Compound, Space group, System, Method, Remark, ⁴⁷Ti QCC [MHz]
rutile titania, #136, "Ti-site Cu, charge 0, spin 3/2, about C1 symmetry, nucleus: Ti with 6 O at 1.88 to 2.10 Å, 3.49 Å from the atom with the most spin", DD-PBE0 on HSE06 geometries, "not checked against measurements; a lower, rearranged state exists", -16.8